DFT results

| formula | space group | case | functional | VBM depth below vacuum [eV] |
|---|---|---|---|---|
| InGaNAs | P3m1 | (11-20) surface, 7.6 Å film | DFT (r2SCAN) | 5.32 |